First-principles data

| Crystal | Space group | System | Theory | Result |
|---|---|---|---|---|
| ZrCuSi₂ (zirconium copper silicide) | No. 129 | - | DFT (PBEsol) | lattice constant a 3.677 Å; lattice constant c 8.953 Å |
| ordered Sc₀.₅Al₀.₅N | No. 123 | substitutional Ga impurity at the Sc site, biaxial ε∥ = +2% on (001), doping level 1/8 | DFT (PBE) | lattice constant a 3.124 Å; lattice constant c 4.249 Å; mean distance from the doped site to its 6 nearest neighbours 2.147 Å; change in volume per atom -1.036 % |
| CaCdGeP2 | P63mc | Al substituting for Cd, 1 in 6 | DFT (PBEsol) | lattice constant a 3.942 Å; lattice constant c 16.58 Å; mean distance from the doped site to its 4 nearest neighbours 2.408 Å; change in volume per atom -1.554 % |
| TaTiB₂ (tantalum titanium boride) | No. 166 | - | DFT (PBE) | lattice constant a 3.232 Å; lattice constant c 15.77 Å; density 8.745 g/cm³; mean distance to the nearest neighbour 2.277 Å; shortest distance between two atoms 2.271 Å |
| ordered Mg₀.₅Cd₀.₅S | No. 160 | substitutional Br impurity at the S site (next to 1 Cd and 3 Mg), 1 of 14 replaced | DFT (PBEsol) | lattice constant a 4.119 Å; lattice constant c 19.95 Å; mean distance from the doped site to its 4 nearest neighbours 2.801 Å; change in volume per atom 3.313 % |
| HfTaSi₂ (hafnium tantalum silicide) | No. 166 | - | DFT (PBEsol) | lattice constant a 3.663 Å; lattice constant c 18.11 Å; density 9.841 g/cm³; mean distance to the nearest neighbour 2.580 Å; shortest distance between two atoms 2.561 Å |
| LiInO2 | P4/nmm | under +1.5% of biaxial strain in the (001) plane (on the ordered crystal's own axes) | PBE+D3(BJ) | lattice constant a 3.374 Å; lattice constant c 8.285 Å |
| anatase-type ZrO₂ | No. 141 | substitutional F impurity at the O site, doped with 25% fluorine | r2SCAN meta-GGA | lattice constant a 4.151 Å; lattice constant c 9.962 Å; mean distance from the doped site to its 3 nearest neighbours 2.195 Å; change in volume per atom -0.385 % |